Simulation summary

the reaction Si2H6* → 2 SiH3* on Rh(111) precovered with 2.5 Me-amd per nm² (1.57 nm² cell, Me-amd: N,N'-dimethylacetamidinate) was studied in harmonic transition-state theory on rev-vdW-DF2 (remark: this method missed its lab check on clean surfaces' barriers; it may split as it lands; the path may rise further; only an estimate, as no saddle converged; further bonds break past the saddle), where its log10 of the forward rate constant in s⁻¹ at 200 °C equals 11.3, its log10 of the forward rate constant in s⁻¹ at 300 °C equals 11.3 and its log10 of the forward rate constant in s⁻¹ at 400 °C equals 11.4.
Within harmonic transition-state theory on rev-vdW-DF2, the reaction Ir(cod)(Cp)* → Ir(cyclo[CCHCHCHCH])(cod)* + H* on Ir(211) precovered with 7.7 CO per nm² (1.82 nm² cell, cod: 1,5-cyclooctadiene) (remark: this method missed its lab check on clean surfaces' barriers; the saddle has no imaginary mode on a rigid slab; the barrier may be too low, as DFT didn't follow the whole path; may be too fast, as any rise to the separated fragments isn't counted) is found to have a log10 of the forward rate constant in s⁻¹ at 200 °C of 3.6, a log10 of the forward rate constant in s⁻¹ at 300 °C of 5.1 and a log10 of the forward rate constant in s⁻¹ at 400 °C of 6.2.